First-principles data

monoclinic Ca₃MgZn₂N₂As₂ (Pm) (lattice fixed to that of Ca₃CdZn₂N₂As₂) was studied in DFT-PBEsol, where its calculated E_gap equals 0.55 eV.

triclinic C₆H₁₆O₁₄ (P1̄) (at p = 2 GPa) was studied in r²SCAN+D3(BJ), where its calculated E_gap equals 5.75 eV.